Computed values

an O vacancy near an interface of the HfO2/SiO2/Si(110) stack (4.8 Å into the amorphous HfO2 from interface 2, the first interface of SiO2 with HfO2, total charge +1, reaction: H in the O vacancy → the vacancy + H on a nearby anion) was studied in HSE06 + transition-state theory with a kT/h prefactor (remark: one path at one site in one model; the products have a lower arrangement; not checked against measurements), where its common logarithm of the zero-point-corrected back-reaction rate in s⁻¹ at 125 °C equals 11.0 and its common logarithm of the zero-point-corrected back-reaction rate in s⁻¹ at 400 °C equals 12.0.